a shorted capacitor of polar (Pca21) Hf0.5Zr0.5O2 (001) between Ti-ended TiN(111) electrodes, 8 cation planes thick, ordered alloy, rock-salt TiN strained to fit the film, abrupt single-domain model, polarization counted from cubic fluorite, with Al in place of the metal of the electrode's first plane at its top interface, polarized toward the top interface by r²SCAN+rVV10 (remark: the same calculation in HSE06 missed its lab check; electrons in the film probably pin an interface's barrier; the film became distorted at an interface) => electron Schottky barrier height with polarization pointing away from the interface 0.98 eV, electron barrier height for polarization directed toward the interface 0.27 eV, p-type SBH (polarization away from the interface) 3.62 eV, p-type Schottky barrier with polarisation pointing towards the interface 4.34 eV
short-circuited Mo(110)/wurtzite Al0.67Sc0.33N(0001)/Mo(110) capacitor, 8 cation planes thick, ordered alloy with zigzag chains of the rarer cation, at -1% biaxial strain, bcc Mo strained to fit the film, abrupt single-domain model by r²SCAN+rVV10 (remark: the same calculation in HSE06 missed its lab check; the electrode is strained by up to 5.3%) => electron Schottky barrier height with polarization pointing away from the interface 1.02 eV, electron barrier height for polarization directed toward the interface 0.92 eV, p-type SBH (polarization away from the interface) 2.31 eV, p-type Schottky barrier with polarisation pointing towards the interface 2.41 eV